* melt-quenched amorphous Si0.72Ba0.28O1.72: r²SCAN+rVV10 (remark: a learned potential made the glass) mass density ρm 3.474 g cm⁻³, elastic modulus (E) 58.586 GPa, mean cation coordination number 5.005, mean bond distance 2.137 angstrom, E_form -3.102 eV/atom
* melt-quenched amorphous AlSiOxNy (Al:Si = 54:46, O:N = 51:49): r²SCAN+rVV10 (remark: a learned potential made the glass) dens. 2.94 g cm⁻³